Formula  Symmetry  System  Theory  Remark  Result  experiment
zincblende aluminum nitride  -  -  PBEsol0  -  computed band gap 5.19 eV  band gap 5.34 eV (zincblende)
TiAgRbF6  P312  -  BEEF-vdW  -  volume 20.0 Å³ per atom  -
TlKS  P3m1  -  PET-OMat-S (machine-learned potential)  -  shear modulus (Hill average) 6.11 GPa; Young's modulus (Hill average) 15.63 GPa; elastic constant C11 21.85 GPa; elastic constant C12 7.91 GPa; elastic constant C13 6.79 GPa; elastic constant C33 19.60 GPa  -
NiV  P2_1/m  +0.8% uniaxial strain along [010]  HSE06  -  density of states within about 0.2 eV of the Fermi level 0.796 states/eV per atom; mean Fermi velocity 3.678 10⁵ m/s; energy relative to the unstrained cell 0.781 meV/atom; uniaxial stress, positive in tension 2.548 GPa  -
TaSe2  R-3m  +2.25% shear strain between [1-100] and [11-20]  r2SCAN+D3(BJ)  -  lowest optical phonon at the zone centre (negative if imaginary) 150.1 cm⁻¹  -
PdTaTe3S  P3m1  -  r2SCAN+D3(BJ)  -  lowest optical phonon at the zone centre (negative if imaginary) 24.48 cm⁻¹  -
Si3Se4  Pbam  -1.6% uniaxial strain along [010]  r2SCAN  -  energy relative to the unstrained cell 5.139 meV/atom; uniaxial stress, positive in tension -1.536 GPa  -
ZnLi2Au  F-43m  -  WC  -  density of states within about 0.2 eV of the Fermi level 0.315 states/eV per atom; mean Fermi velocity 9.646 10⁵ m/s  -
ZnCuNiLu  R3m  -  r2SCAN  -  density of states within about 0.2 eV of the Fermi level 0.498 states/eV per atom; mean Fermi velocity 6.006 10⁵ m/s; Drude plasma energy (mean over directions) 6.045 eV; Drude plasma energy (in the basal plane) 6.709 eV; Drude plasma energy (along c) 4.430 eV; resistivity times mean free path, ρλ (mean over directions) 9.571 10⁻¹⁶ Ω m²  -
Sn3Mg  I4/mmm  -  AM05  -  computed band gap 0.00 eV  -
zircon-type scandium orthophosphate  -  -  r2SCAN  without LO-TO splitting  highest zone-center phonon 1081 cm⁻¹  -
NiRuP  F-43m  -  PBEsol  -  density of states within about 0.4 eV of the Fermi level 0.528 states/eV per atom; highest zone-centre vibration of the computed cell 428.5 cm⁻¹  -
Ti6C  Cmmm  on the lattice of Ti6O  HSE12  -  computed band gap 0.00 eV  -
ordered In0.4Ga0.6As  Imm2  -  mTASK  -  electron effective mass 0.05 electron masses  -
SiGe4C  P3m1  at 3 GPa  vdW-DF3-opt2  -  density of states within about 0.2 eV of the Fermi level 0.090 states/eV per atom  -
TaCrN  P4/nmm  on the lattice of ZrCrN  PBEsol+DMFT  -  largest lasting moment of a d shell in the paramagnet 0.221 μB; largest instantaneous moment of a d shell 1.966 μB; mass enhancement of the quasiparticles 1.255  -